{"formula": "bare Cu(111) as against amorphous SiO2 with 4.1 × 10¹⁴ OH/cm²", "case": "initial uptake of (cyclopentadienyl)tris(dimethylamido)hafnium after the inhibitor 1-hexyne (100 Pa; a full layer wherever it stays), gas-phase precursor at a pressure of 10 Pa", "xc": "transition-state theory on r²SCAN+rVV10 (no better than guessing on published processes)", "remark": "this method missed its lab check on sticking probabilities; first steps on ideal surfaces, not a film's selectivity; one patch of a glass that a learned potential made; the slab has a lower form; this approach missed its lab check on selectivity; uptake on Cu(111) is rough", "base-10 logarithm of the uptake rate on Cu(111) relative to SiO2 at 250 °C": -47.7, "base-10 logarithm of the uptake rate on Cu(111) relative to SiO2 at 350 °C": -41.0}